Computed values

DFT-r2SCAN predicts that hexagonal BaGe2Pd4Sr in P-6m2 has an absorption cross section per particle volume (C_abs/V) for a small sphere immersed in water, 400 to 700 nm of 34 μm²/μm³ and an absorption cross section per particle volume (C_abs/V) for a small sphere immersed in water, 700 to 1350 nm of 3.6 μm²/μm³.

DFT-r2SCAN predicts that CrPt2Au in P4/mmm has an absorption cross section per particle volume (C_abs/V) for a small sphere immersed in water, 400 to 700 nm of 10 μm²/μm³ and an absorption cross section per particle volume (C_abs/V) for a small sphere immersed in water, 700 to 1350 nm of 5.2 μm²/μm³.

DFT-r2SCAN predicts that orthorhombic Cu4Ga4La3 in Immm has an absorption cross section per particle volume (C_abs/V) for a small sphere immersed in water, 400 to 700 nm of 25 μm²/μm³ and an absorption cross section per particle volume (C_abs/V) for a small sphere immersed in water, 700 to 1350 nm of 5.5 μm²/μm³.

DFT-r2SCAN gives tetragonal Ca2Ge4Pt3Ru in P-4m2 an absorption cross section per particle volume (C_abs/V) for a small sphere immersed in water, 400 to 700 nm of 22 μm²/μm³ and an absorption cross section per particle volume (C_abs/V) for a small sphere immersed in water, 700 to 1350 nm of 5.0 μm²/μm³.

DFT-r2SCAN gives orthorhombic CaPdPtY in Amm2 an absorption cross section per particle volume (C_abs/V) for a small sphere immersed in water, 400 to 700 nm of 18 μm²/μm³ and an absorption cross section per particle volume (C_abs/V) for a small sphere immersed in water, 700 to 1350 nm of 6.4 μm²/μm³.

DFT-r2SCAN predicts that orthorhombic Al2GaHf3NiPt2 in Amm2 has an absorption cross section per particle volume (C_abs/V) for a small sphere immersed in water, 400 to 700 nm of 13 μm²/μm³ and an absorption cross section per particle volume (C_abs/V) for a small sphere immersed in water, 700 to 1350 nm of 3.8 μm²/μm³.